the gas-phase dissociation Fe(dmbd)(CO)2⁺ → Fe(dmbd)(CO) + CO⁺ (dmbd: 2,3-dimethylbutadiene) was studied in ωB97M-V//ωB97X-D3(BJ) (remark: not checked against measurements; a ground state's spin is unsure; spin-contaminated), where its E_diss at 0 K equals 8.92 eV.